At the EV93 level, MgGeF₄ in Amm2, #38 shows an orientationally averaged electronic relative permittivity ε_r,∞ of 2.915 and a long-wavelength index of refraction (isotropic average) of 1.707. According to GAM, K4IBrCl2F4 in Amm2 (-1.5% biaxial strain in the (001) plane) has an orientationally averaged electronic relative permittivity ε_r,∞ of 2.586 and a long-wavelength index of refraction (isotropic average) of 1.608. At the DFT (PBEsol) level, PbB₂ZrS₆ in R-3, #148 (remark: doubtful) shows an orientationally averaged electronic relative permittivity ε_r,∞ of 9.573 and a long-wavelength index of refraction (isotropic average) of 3.094. According to r²SCAN+D4, Cs₂TeF₄Cl₂ in I4/mmm, #139 has an orientationally averaged electronic relative permittivity ε_r,∞ of 2.334, a long-wavelength index of refraction (isotropic average) of 1.528 and an optical birefringence (extraordinary minus ordinary) of 0.160. At the DFT (PBEsol) level, RbCsAg₂Au₂P₂ in C2, #5 (remark: doubtful) shows an orientationally averaged electronic relative permittivity ε_r,∞ of 9.949 and a long-wavelength index of refraction (isotropic average) of 3.154. According to GAM, LuAlBr₄Cl₂ in C2, #5 has an orientationally averaged electronic relative permittivity ε_r,∞ of 3.287 and a long-wavelength index of refraction (isotropic average) of 1.813. As measured, SeO2 (P42/mbc) has a refractive index of 1.76 (at 589 nm) and a size of the birefringence of 0.03 (at 589 nm). According to AM05, SeO₂ in P4₁2₁2, #92 has an orientationally averaged electronic relative permittivity ε_r,∞ of 4.824, a long-wavelength index of refraction (isotropic average) of 2.196 and an optical birefringence (extraordinary minus ordinary) of 0.131. At the DFT (r2SCAN) level, Na3LiSr2O4 in Cm shows an orientationally averaged electronic relative permittivity ε_r,∞ of 3.111 and a long-wavelength index of refraction (isotropic average) of 1.764.